Simulation summary

Compound & Functional & Remark & Result \\
\hline
P6$_{3}$/mmc PdTe(10$\bar{1}$0)/P$\bar{6}$m2 NbN(10$\bar{1}$0) junction, fit 3 & r²SCAN+rVV10 & - & work of separation W$_{sep}$ 0.529 J/m²; shortest distance across the interface 2.35 Å; Φ(PdTe) − Φ(NbN) -0.621 eV \\
P42/mnm IrO2(100) on Pnma YCrO3(100), fit 2 & r²SCAN+rVV10 & this method failed a lab check: work of separation & work of separation W$_{sep}$ 3.14 J/m² \\
Pm-3m MgPd(110) on P21/c As2Se3(010) & r²SCAN+rVV10 & this method failed a lab check: work of separation & work of separation W$_{sep}$ 1.01 J/m² \\
P2$_{1}$/c ZnAs$_{2}$(100)/Amm2 BaTiO$_{3}$(100) junction & r²SCAN+rVV10 & - & work of separation W$_{sep}$ 0.615 J/m²; shortest distance across the interface 2.01 Å; interface dipole 0.240 eV \\